{"formula": "Cu4SiGeSe6", "sg": "Cm", "xc": "r2SCANh", "remark": "doubtful: it includes the strain energy of another functional's geometry", "alloy formation enthalpy from the Cmc21 parent compounds Cu2SiSe3 and Cu2GeSe3 [meV atom⁻¹]": -0.495}